[r2SCAN meta-GGA] ordered Si0.5Ge2.5C [P3m1, no. 156]: average DOS within approximately ±0.2 eV of the Fermi level = 0.260 states/eV per atom
[DFT (PBEsol)] WZrS4, sheet, on the lattice of WMoS4: average DOS within approximately ±0.2 eV of the Fermi level = 0.459 states/eV per atom
[r2SCAN meta-GGA] Pt2InSb [Pmn21, no. 31]: average DOS within approximately ±0.2 eV of the Fermi level = 0.265 states/eV per atom
[DFT (PBE)] TaAg2 [I4/mmm, no. 139], at 9 GPa: average DOS within approximately ±0.2 eV of the Fermi level = 0.631 states/eV per atom, mean magnitude of the group velocity on the Fermi surface = 6.312 10⁵ m/s